Calculated properties

1. NbZrO<sub>4</sub> (space group C2/m, no. 12): r2SCAN formation energy -3.2 eV atom⁻¹
2. AuGaTe2 (space group I-42d), no spin: r2SCAN+rVV10 formation energy -0.2 eV atom⁻¹
3. chalcopyrite CuBSe<sub>2</sub>: r2SCAN+rVV10 formation energy -0.2 eV atom⁻¹
4. Nb<sub>2</sub>Y<sub>5</sub>O<sub>12</sub> (space group C2/m, no. 12): r2SCAN formation energy -3.6 eV atom⁻¹